r²SCAN on r²SCAN+rVV10 geometries run on α-cristobalite SiO2(101) with 2.4 OSiMe3 and 2.4 OH per nm², C atom (bonded to 3 H and In; one of 3 alike) of intact adsorbed InMe3, coverage 0.61 per nm² (remark: one of several forms of this termination) finished: ground-state QTAIM charge of C = -0.34 e, final-state Bader charge of C, including the core-hole charge = -1.23 e, number of electrons gained by the adsorbate on core-hole formation from Bader analysis, which overestimates the charge transfer = 0.11, initial-state ΔBE(C 1s) range across like atoms (max − min) = 0.32 eV
r²SCAN on r²SCAN+rVV10 geometries run on Ru(0001) with one hcp-bound O atom per four top-layer Ru atoms (2×2 periodicity), C atom (bonded to H, 2 C and Ru; C-C 1.42 to 1.51 Å, C-Ru 2.21 Å; one of 3 alike) of intact adsorbed (benzene)(1,3-cyclohexadiene)ruthenium, 0.99 nm⁻² coverage (remark: the hole is probably overscreened in this small cell) finished: final-state Bader charge of C, including the core-hole charge = -1.13 e, number of electrons gained by the adsorbate on core-hole formation from Bader analysis, which overestimates the charge transfer = 0.44
r²SCAN on r²SCAN+rVV10 geometries run on bare α-Al2O3(0001), C atom (bonded to 3 H and Ga, and to Al of the surface) of intact adsorbed GaMe3, coverage 0.73 per nm² (remark: at best metastable, as a reacted form is lower) finished: ground-state QTAIM charge of C = -0.74 e, final-state Bader charge of C, including the core-hole charge = -1.38 e, number of electrons gained by the adsorbate on core-hole formation from Bader analysis, which overestimates the charge transfer = 0.16
r²SCAN on r²SCAN+rVV10 geometries run on bare Mo(110) slab, C atom (in C3H9Si; bonded to 3 H and Si, and to Mo of the surface; one of 2 alike) of the adsorbed product of the step SiMe3(NMe2) → SiMe3* + NMe2*, 0.89 nm⁻² coverage (remark: the product may have lower forms) finished: ground-state QTAIM charge of C = -0.75 e, final-state Bader charge of C, including the core-hole charge = -1.39 e, number of electrons gained by the adsorbate on core-hole formation from Bader analysis, which overestimates the charge transfer = 0.60, initial-state ΔBE(C 1s) range across like atoms (max − min) = 0.06 eV
r²SCAN on r²SCAN+rVV10 geometries run on amorphous HfO2 with 6.7 OH groups/nm², C atom (bonded to 3 F and C) of intact adsorbed CF3COOH, 0.84 nm⁻² coverage (remark: one small patch, and a learned potential made the glass; at best metastable, as a reacted form is lower; a bond of the surface opens) finished: ground-state QTAIM charge of C = 1.86 e, final-state Bader charge of C, including the core-hole charge = 0.92 e, number of electrons gained by the adsorbate on core-hole formation from Bader analysis, which overestimates the charge transfer = 0.21
r²SCAN run on 4H-carborundum, N_i–O_i pair, 4H polytype, +1 charge state, C site with 4 Si neighbors at 1.89 Å finished: Bader atomic charge at a single C site (distance to defect centre: 1.0 Å) = -0.52 e, Bader atomic charge at a single Si site (distance to defect centre: 1.3 Å) = 2.92 e, q_Bader(Si) averaged over 2 atoms 2.5 Å from the defect center = 2.74 e, Bader atomic charge at a single C site (distance to defect centre: 2.5 Å) = -1.55 e, q_Bader(C) averaged over 2 atoms 2.6 Å from the defect center = -2.77 e, Bader atomic charge at a single Si site (distance to defect centre: 2.7 Å) = 2.85 e